Calculated properties

r2SCAN with a full core hole predicts that an O atom (neighbours Ga at 1.88 Å (which has 4 O), Ga at 1.94 Å (4 O), Zn at 2.18 Å (4 O), In at 2.31 Å (5 O); 2.68 Å from the defect) at an O vacancy (charge +2; the missing O was bonded to 1 In, 2 Ga and 1 Zn; nearest metals In at 2.2 Å, Zn at 2.4 Å, Ga at 2.5 Å, Ga at 2.8 Å and In at 3.1 Å) in a-InGaZnO$_{4}$ (cooling rate 3 K/ps) (1 eV broadening, energies calibrated against the measured ZnO peak) (remark: not checked against measurements; a learned potential made the glass) has a peak cross-section of the O K-edge absorption (1st of 3 peaks) of 1.24 Mb, a peak cross-section of the O K-edge absorption (2nd of 3 peaks) of 0.78 Mb and a peak cross-section of the O K-edge absorption (3rd of 3 peaks) of 0.41 Mb.